r2SCAN with HSE06's shift run on amorphous Ag0.15As0.31Se0.54 (remark: a learned potential made the glass) finished: refractive index at 1550 nm = 3.250
r2SCAN+D3 run on amorphous As0.46Se0.092S0.448 (remark: a learned potential made the glass) finished: calculated band gap excluding tail states = 1.87 eV
DFT-r2SCAN run on amorphous In0.65Zn0.35O1.33 (remark: a learned potential made the glass) finished: static dielectric constant = 15.7
DFT-r2SCAN run on amorphous Co0.71W0.15B0.14 (remark: a learned potential made the glass) finished: density = 10.88 g cm⁻³, mean coordination = 12.3, bond length averaged over all bonds = 2.486 Å, energy of formation from the elements = 0.123 eV/atom